DFT results

monoclinic CdCu$_{2}$MgO$_{4}$ (Pm) | DFT (PBE) | atomic volume 13 A^3/atom
monoclinic Au$_{2}$PdPt (P2/m), ε_[100] = +1.5%, uniaxial | DFT (PBEsol) | E(ε) − E(0) 1.892 meV/atom | σ$_{uniaxial}$ (tensile > 0) 2.429 GPa
monoclinic GeO$_{7}$SiY$_{2}$ (Cm), ε_[001] = -1.5%, uniaxial | MACE-MPA-0 (machine-learned potential) | atomic volume 14 A^3/atom
WMoCuAl5 (P4/mmm), +1.5% shear strain between [110] and [001] | DFT (PBEsol) | mean nearest-neighbor separation 2.654 Å | smallest first-neighbour distance of aluminum 2.653 Å | distance from aluminum to the furthest atom in its first coordination sphere 2.864 Å
trigonal MoReS$_{2}$Te$_{2}$ (P3m1), biaxially strained by +1.6% in the (0001) plane | PBE+D3(BJ) | density of states N(E) averaged over approximately E$_{F}$ ± 0.2 eV 0.478 states/eV per atom | E(ε) − E(0) 5.006 meV/atom | average in-plane stress (tensile positive) 2.423 GPa
In2GaAlP4 (R3m), at 2 GPa | r2SCANh | calculated E$_{g}$ 1.9 eV; vs experimental value: Al0.25Ga0.25In0.5P (alloy, F-43m) at ambient pressure: band gap = 2.25 eV (disordered alloy, at direct-indirect crossover composition)
MgCdHf2O6 (R3) | SevenNet-l3i5+D3(BJ) (machine-learned potential) | atomic volume 12 A^3/atom
orthorhombic Mg$_{3}$SiTe (Pmmm) | MACE-MPA-0 (machine-learned potential) | formation enthalpy -0.2 eV/atom
alpha-Ti (P63/mmc) | RPBE | density of states N(E) averaged over approximately E$_{F}$ ± 0.2 eV 1.107 states/eV per atom | mean Fermi velocity ⟨v$_{F}$⟩ 2.694 10⁵ m/s
GaSe, atomically thin sheet | hybrid DFT (HSE06) | calculated direct band gap 2.723 eV
tetragonal BiO$_{6}$ScSr$_{2}$ (P4/mmm) | DFT (PBE) (remark: doubtful: it includes the strain energy of another functional's geometry) | formation enthalpy -2.4 eV/atom
MoSiAs (P4/nmm) | DFT (PBE) | compression modulus 160 GPa